Formula & Space group & System & Theory & Remark & Result \\
\hline
ordered Hf₀.₅Zr₀.₅O₂ & Pc & Hᵢ-Y_Hf associate, long-range-ordered alloy & DFT-HSE06 & - & μ_spin(q = +1) 1 μB; μ_spin(q = 0) 0 μB; μ_spin(q = -2) 0 μB \\
m-ZrO₂ & - & Hf_Zr-Ga_Zr associate & DFT-HSE06 & - & μ_spin(q = 0) 1 μB; μ_spin(q = -1) 0 μB \\
cubic diamond (C) & - & Be_C-B_C associate & DFT-HSE06 & - & μ_spin(q = 0) 1 μB; μ_spin(q = -1) 0 μB; μ_spin(q = -2) 1 μB \\
zinc-blende GaAs & - & O_As-As_Ga associate & DFT-HSE06 & - & μ_spin(q = +1) 0 μB; μ_spin(q = -1) 0 μB \\
diamond cubic Si & - & Te_Si-As_Si associate & DFT-HSE06 & - & μ_spin(q = +2) 1 μB; μ_spin(q = +1) 0 μB \\
wurtzite GaN & - & O_N-Mn_Ga associate & DFT-HSE06 & - & μ_spin(q = +2) 3 μB; μ_spin(q = +1) 4 μB; μ_spin(q = 0) 5 μB \\
zinc-blende SiC & - & v_Si-B_C associate & DFT-HSE06 & B_C–v_Si(-1) can rearrange into a lower defect & μ_spin(q = -1) 2 μB \\
α-Al2O3 & R-3c & C on O's site next to interstitial Cu & DFT-HSE06 & C_O–Cu_i(+8) may not be converged; a level of C_O–Cu_i may be missing & μ_spin(q = +8) 1 μB \\
o-HfO₂ & Pca2₁ & Ta_Hf-Si_Hf associate & DFT-HSE06 & some electrons of Si_Hf–Ta_Hf(-7) may be the host's own; Si_Hf–Ta_Hf(-7) may not be converged & μ_spin(q = -7) 0 μB \\
zinc-blende SiGe & F-43m & P on Ge's site next to interstitial H, an ordered alloy & DFT-HSE06 & - & μ_spin(q = 0) 0 μB \\
low quartz (SiO₂) & - & S_O-Hf_Si associate & DFT-HSE06 & Hf_Si–S_O(+3) may not be converged & μ_spin(q = +3) 1 μB \\
hexagonal La₂O₃ & - & Si_La-Ge_La associate & DFT-HSE06 & - & μ_spin(q = +2) 0 μB; μ_spin(q = 0) 0 μB; μ_spin(q = -2) 0 μB \\